First-principles data

Task: estimate the r2SCAN+rVV10 result for potassium barium tantalum oxide (K2BaTa2O7) [I4/mmm].
Answer: total magnetic moment per atom 0.00 Bohr magnetons per atom

Q: What does r2SCAN+rVV10 give for the (011) surface of mercury zinc iron telluride (Hg8Zn3FeTe12) [P1]?
A: The γ_surf is 0.30 J m⁻².

Task: estimate the r2SCAN result for the (011) surface of hafnium chromium silicide (Hf24CrSi15) [Imm2].
Answer: γ_surf 2.13 J m⁻²

Q: What does DD-RSH-CAM with spin-orbit coupling give for Cd5SeS4 [R3m]?
A: The theoretical E_gap is 2.09 eV.

Task: estimate the r2SCAN result for the Ag2HgGeTe3S(001) surface [Cm] (remark: may be polar).
Answer: γ_surf 0.54 J m⁻²

Task: estimate the r2SCAN result for the (411) surface of Ta5GaSn2 [I4/mcm].
Answer: E_vac − EF 4.22 eV

Task: estimate the r2SCAN result for the (114) surface of AgCu7In8Te16 [I-4].
Answer: γ_surf 0.37 J m⁻²

Q: What does r2SCAN give for the (311) surface of Zr5N2 [C2/c]?
A: The E_vac − EF is 3.32 eV.

Q: What does r2SCAN give for the (101) surface of Er3NiSn2 intermetallic [Pnma] (remark: on (101), C next to Er and Ni, O to Er)?
A: The dissociative chemisorption energy of CO2 with fragments on neighbouring sites at the r²SCAN level is -5.33 eV.

Task: estimate the r2SCAN result for magnesium tin phosphide (MgSnP2) [I-42d].
Answer: formation enthalpy -0.41 eV/atom

Task: estimate the r2SCAN result for Zr8Ge7TcO32 [C2].
Answer: D_calc 6.04 g/cc, ΔE vs. competing phases 29 meV per atom and E_coh 6.30 eV/atom

Task: estimate the HSE06 result for Ag2BeSiO4 [Pca2_1].
Answer: theoretical minimum direct energy gap 2.32 eV and theoretical Eg^SOC 2.29 eV